First-principles data

SmYO2Br2 [Imma, no. 74]
functional: SevenNet-0 (machine-learned potential)
remark: doubtful: it relaxed to a cell whose proportions differ from the given one's by over 8%
incompressibility: 23 GPa

In3AlP2Sb2 [Pmm2]
functional: rSCAN
ΔEf: -0.29 eV atom⁻¹

ScZrNi2 [Fm-3m, no. 225]
functional: WC
mean density of states in a window of roughly ±0.2 eV centred on EF: 0.875 states/eV per atom
Fermi-surface average of vF: 3.814 10⁵ m/s

VNbC2 [R-3m, no. 166]
functional: MS2
mean density of states in a window of roughly ±0.2 eV centred on EF: 0.429 states/eV per atom
Fermi-surface average of vF: 4.955 10⁵ m/s

Hg3ZnSeTe3 [Pmm2, no. 25], under biaxial strain of +2.4% in the (001) plane
functional: PET-OMAD-S (machine-learned potential)
remark: without LO-TO splitting
highest Γ-point phonon frequency: 177 cm-1

NaTbO2 [I4_1/amd, no. 141]
functional: PET-OMat-S (machine-learned potential)
lowest optical phonon frequency at Γ (imaginary shown as negative): 75.07 cm-1

NbNiPd [I4mm, no. 107]
functional: WC
mean density of states in a window of roughly ±0.2 eV centred on EF: 0.686 states/eV per atom
Fermi-surface average of vF: 3.164 10⁵ m/s

hexagonal InFeO3 [P63/mmc], at 3 GPa
functional: HSE06 hybrid DFT
remark: not the ground state
lowest optical phonon frequency at Γ (imaginary shown as negative): 80.99 cm-1

LaTiSi3 [P6_3/mmc, no. 194]
functional: PET-OMAD-S (machine-learned potential)
elastic stiffness constant C44: 52.79 GPa
Poisson's ratio from the Hill-averaged bulk and shear moduli: 0.250
vL (polycrystal): 6.213 km s⁻¹
transverse wave speed cT in a polycrystalline solid: 3.589 km s⁻¹
Debye temperature from elastic constants: 448.6 K

MgZn2Se2Te [P3m1, no. 156]
functional: PBEsol+D3(BJ)
calculated bandgap energy: 0.40 eV

CuIn2SnBi [P3m1]
functional: SG4
V/N: 24.9 Å³/atom

SrAc2S2H4 [I4/mmm, no. 139]
functional: PBEsol+D3(BJ)+SOC
average electron effective mass: 0.76 m_0

HfCuIn [P63mc]
functional: WC
V/N: 18.1 Å³/atom

ZnNiP [I4/mmm]
functional: MVS
mean density of states in a window of roughly ±0.2 eV centred on EF: 0.203 states/eV per atom

Hf2ZrTa3Mn6 [Cmmm, no. 65]
functional: optB88-vdW
mean density of states in a window of roughly ±0.4 eV centred on EF: 0.896 states/eV per atom
electron spin polarization in an energy window around EF: -11.55 %
largest local spin magnetic moment μ_spin: 0.178 μ_B

NbTa2W3 [P4/mmm]
functional: HSE06 hybrid DFT
mean density of states in a window of roughly ±0.2 eV centred on EF: 0.615 states/eV per atom